First-principles data

Calculations on (CH<sub>3</sub>)<sub>3</sub>CNH<sub>2</sub>-based thermal ALD of ruthenium from [Ru(η⁶-p-cymene)(η⁴-1,3-cyclohexadiene)] on Ru(0001) (doses: 10 Pa for 2 s then 100 Pa for 10 s, with 5 s purges, chd: 1,3-cyclohexadiene, cymene: p-cymene) with a mean-field microkinetic model on rev-vdW-DF2 (worse than guessing on published processes) (remark: this model missed its lab check; the model has no sink for the precursor's carbon, so any that stays limits growth; no growth of Ru, with solid C favoured; that may be false, as this functional puts deposition too far uphill) yield a net Ru growth per cycle (100 °C) of 0.00 atoms/nm², a net Ru growth per cycle (200 °C) of 0.00 atoms/nm², a net Ru growth per cycle (300 °C) of 0.00 atoms/nm² and a net Ru growth per cycle (400 °C) of 0.00 atoms/nm². With a mean-field microkinetic model on RPBE//rev-vdW-DF2 (worse than guessing on published processes), we obtain for thermal ALD of RuSi on Ru/Si-terminated CsCl-type RuSi(110) from RuH2(PF3)4, then SiH4, then H2 (doses: 10 Pa for 2 s then 100 Pa for 10 s then 100 Pa for 10 s, with 5 s purges) (remark: this model missed its lab check; growth from the precursor alone may be false; no growth of RuSi; that may be false, as this functional puts deposition too far uphill) a net Ru growth per cycle (100 °C) of 0.00 atoms/nm², a net Si growth per cycle (100 °C) of 0.00 atoms/nm², a net Ru growth per cycle (200 °C) of 0.00 atoms/nm², a net Si growth per cycle (200 °C) of 0.00 atoms/nm², a net Ru growth per cycle (300 °C) of 0.00 atoms/nm² and a net Si growth per cycle (300 °C) of 0.00 atoms/nm².